When the recoil ejection of SiF2(OH) from the surface of free-OH-terminated a-SiO2, reconstructed, then dosed with HF at 5.5 nm⁻² (kick along the outward normal to the group SiF2(OH) as a whole, which has 1 Si-O bond to the surface and whose Si lies 1.40 Å below the highest atom, 1.45 nm² cell at 0 K) is calculated with r²SCAN molecular dynamics (remark: not checked against measurements; a learned potential made the glass), the estimated outward kinetic energy of the ejected SiF2(OH) after a recoil of 14.24 eV is 0.57 eV and the estimated outward kinetic energy of the ejected SiF2(OH) after a recoil of 14.46 eV is 0.88 eV.